Simulation summary

We ran DFT-PBEsol on Hg7S2Se2Te4Zn in No. 1 and found that its average distance d_avg from Hg to the 4 nearest atoms is 2.750 angstrom.